Calculated properties

- cassiterite (SnO2), point defect Ga_Sn, charge 0, spin 1/2, about C2v symmetry, nucleus: Sn with 6 O at 2.05 to 2.09 Å, 4.75 Å from the atom with the most spin: r2SCAN on HSE06 geometries (remark: the isotropic part lacks core polarization) isotropic ¹¹⁹Sn hyperfine coupling a 18.8 MHz, axial ¹¹⁹Sn hyperfine coupling b (A∥ = a + 2b) 0.49 MHz